First-principles data

Crystal & Theory & Remark & Result \\
\hline
amorphous Hf32Te68 oxide & r²SCAN+rVV10 & a learned potential made the glass & dens. 6.280 g/cm³; E-modulus 58.1 GPa; average coordination number of the cations 4.74; mean bond distance 2.023 Å; formation energy per atom -1.93 eV per atom \\
amorphous Mo$_{78}$W$_{22}$ & r2SCAN & a learned potential made the glass & dens. 11.82 g/cm³; mean coordination number ⟨r⟩ 12.9; mean bond distance 2.888 Å; formation energy per atom 0.361 eV per atom \\
amorphous 52In$_{2}$O$_{3}$-39Ga$_{2}$O$_{3}$-9Al$_{2}$O$_{3}$ (mol%) & r²SCAN+rVV10 & a learned potential made the glass & dens. 5.983 g/cm³; E-modulus 107 GPa; average coordination number of the cations 5.08; mean bond distance 2.032 Å; formation energy per atom -1.99 eV per atom \\
amorphous Ti42La39W19 oxide & r²SCAN+rVV10 & a learned potential made the glass & dens. 5.720 g/cm³; E-modulus 86.0 GPa; average coordination number of the cations 6.41; mean bond distance 2.218 Å; formation energy per atom -3.30 eV per atom \\